Calculated properties

Q: What does DFT-LDA give for polar orthorhombic (Pca21) Hf0.5Zr0.5O2 with Ba on 3.12% of the cation sites and compensating vacancies on 1.56% of the O sites ((001) film at -3% biaxial strain, one quasi-random Zr16Hf15BaO63 cell, uniform polarization reversal with the polar and spacer layers swapping roles) (remark: not checked against measurements)?
A: The activation barrier for ferroelectric switching is 74.8 meV per formula unit, the ΔE between final and initial polarization states, E_final − E_initial, with dopants kept on their original sites is 42.0 meV per formula unit and the half the switched polarization along c is 59.7 μC cm⁻².

Task: estimate the DLPNO-CCSD(T)/CBS//B3LYP-D4 plus ωB97M-V/SMD solvation result for the aqueous reaction NH2OH + H16Si10 (SMILES [SiH2]1[SiH]2[SiH2][SiH]3[SiH2][SiH]1[SiH2][SiH]([SiH2]2)[SiH2]3) → H19NOSi10 (SMILES NO[SiH]1[SiH2][SiH]2[SiH2][SiH]([SiH3])[SiH2][SiH]([SiH2]1)[SiH2]2) (undissociated molecules at 1 mol/L in pure water, no explicit solvent) (remark: checked against only a few measurements).
Answer: G(products) − G(reactants) at 25 °C -4.9 kJ/mol